Calculated properties

| crystal | symmetry | case | method | remark | result |
|---|---|---|---|---|---|
| 4H-SiC | P63mc, #186 | barium substitutional on silicon, on the 2a site with 4 C neighbours at a mean 1.88 Å | DFT-HSE06 | the host's gap may be too narrow | charge-state transition level (−/2−) referenced to the VBM 1.91 eV; charge-state transition level (−/2−) under the CBM 1.23 eV |
| HfO2 (hafnium oxide) | Pca21, #29 | arsenic substitutional on oxygen, on the 4a site with 3 Hf + 1 O neighbours at a mean 2.21 Å | r2SCAN with HSE06 band edges | the host's gap may be too narrow; this method missed its lab check | charge-state transition level (3+/+) referenced to the VBM 2.44 eV; charge-state transition level (3+/+) under the CBM 3.64 eV |